Calculated properties

## GaN (wurtzite), Mg content 8.33% and Ti content 8.33% of cation sites, (0001)-oriented film at 0% biaxial strain, single Ga40Mg4Ti4N48 special quasirandom structure
LDA results
remark: not checked against measurements
electromechanical coupling factor kt²: 2.9 %

## wurtzite-type GaN with yttrium substituted on 16.7% of the cation sites, stress-free, Ga40Y8N48 SQS supercell, one configuration
LDA results
remark: not checked against measurements
electromechanical coupling factor kt²: 5.9 %

## AlN (wurtzite), Ca content 4.17% and Hf content 4.17% of cation sites, stress-free, Al44Ca2Hf2N48 SQS supercell, one configuration
r2SCAN+rVV10 results
remark: this method missed its lab check
electromechanical coupling factor kt²: 9.2 %

## wurtzite-type AlN with antimony substituted on 4.17% of the cation sites, stress-free, Al46Sb2N48 SQS supercell, one configuration
LDA results
remark: the same calculation in r2SCAN+rVV10 missed its lab check
electromechanical coupling factor kt²: 3.6 %